First-principles data

ZnPoO3 [R3c, #161] by r2SCAN+D4 → formation energy per atom -1.31 eV/atom
La4Pb(101) surface [I4/m, #87] by r2SCAN+rVV10 → E_vac − EF 2.76 eV
B(SMe)3, 250 °C by B3LYP-D3(BJ) energies with OrbMol vibrations in transition-state theory → log10 of the selectivity ratio in favor of oxide -0.24
Zr2TlN MAX phase by r2SCAN meta-GGA → cell volume per atom 17.7 Å3/atom
Rb3KNb4N8 [P212121, #19] by r2SCAN meta-GGA → cell volume per atom 19.0 Å3/atom
AgH [F-43m, #216] by r2SCAN+rVV10 → net magnetic moment μ 0.00 Bohr magnetons per atom
FeCo2Ni [Fm-3m, #225] by r2SCAN meta-GGA → formation energy per atom -0.02 eV/atom
Al10Ga26N36:Be by VASP (PBE+U) → trap level above the valence band edge 0.6793 eV, log10 of the hole-capture rate coefficient -4.35 cm³/s, temperature position of the DLTS peak 264 K, emission energy 2.12 eV
BeZnAl6As8(311) surface [F-43m, #216] by r2SCAN meta-GGA → specific surface energy 0.83 J/m^2
LuOBr [P4/nmm, #129] by HSE06 hybrid DFT → theoretical lowest direct bandgap 5.50 eV
Y3PdAg2In3(11-21) surface [P-62m, #189] by RPBE → nitrogen adsorption energy calculated with the RPBE functional -0.97 eV
AlSbO4(102) surface [Pnc2, #30] by r2SCAN+rVV10 → specific surface energy 1.79 J/m^2